First-principles data

amorphous Ta2O5 with 4.7 OH groups/nm², surface Ta atom (bonded to 6 O, and to O of the adsorbate; 3.7 Å below the adsorbate-free surface's top heavy atom) beside the adsorbed product of the step O-Hf(C5H5)(NMe2)2* + H2O → O-Hf(C5H5)(NMe2)(OH)* + HNMe2 (earlier: HfCp(NMe2)3 binds at O-H and loses NMe2 as HNMe2), surface concentration Γ = 0.79 nm⁻²; r2SCAN+rVV10 (remark: one small patch, and a learned potential made the glass; the surface is metastable, as it has a lower form; the product may have lower forms); length of the shortest tantalum–oxygen bond 1.84 angstrom; length of the longest tantalum–oxygen bond 2.32 angstrom; interatomic distance of the Ta-O bond (substrate to adsorbate) 2.21 angstrom